Calculated properties

compound & symmetry & system & method & result \\
\hline
KH2PO3Te & Cm & As substitutional on P, 1 in 4 & r2SCAN meta-GGA & unit-cell parameter a 6.737 Å; lattice parameter b 6.483 Å; lattice constant c 6.457 Å; mean dopant–neighbour distance over the 3 closest atoms 1.737 Å; per-atom volume change ΔV/V0 1.288 % \\
In2Ga2Se3Te & P3m1 & - & PBE+D3(BJ) & unit-cell parameter a 3.982 Å; lattice constant c 16.42 Å \\
intermetallic RuCu2Al6 & P-3m1 & - & DFT (PBE) & unit-cell parameter a 4.076 Å; lattice constant c 10.36 Å; theoretical density 4.348 g/cc; nearest-neighbor distance averaged over all atoms 2.508 Å; shortest nearest-neighbor distance 2.482 Å \\
intermetallic FeRu3 & P63/mmc & - & DFT (PBEsol) & unit-cell parameter a 5.274 Å; lattice constant c 4.149 Å; theoretical density 11.93 g/cc; nearest-neighbor distance averaged over all atoms 2.555 Å; shortest nearest-neighbor distance 2.555 Å \\
ordered Cd0.5Zn0.5Se & Cm & - & DFT (PBEsol) & unit-cell parameter a 15.28 Å; lattice parameter b 4.121 Å; lattice constant c 7.184 Å; theoretical density 5.560 g/cc; nearest-neighbor distance averaged over all atoms 2.490 Å; lattice parameter β (conventional cell) 117.5 deg \\
intermetallic Ru2NiAl3 & Cmmm & - & DFT (PBEsol) & unit-cell parameter a 4.101 Å; lattice parameter b 12.34 Å; lattice constant c 3.019 Å \\
TaMoS2Se2 & P3m1 & - & PBE+D3(BJ) & unit-cell parameter a 3.289 Å; lattice constant c 12.30 Å \\
VTaNbC3 & P3m1 & - & DFT-LDA & unit-cell parameter a 3.071 Å; lattice constant c 7.438 Å \\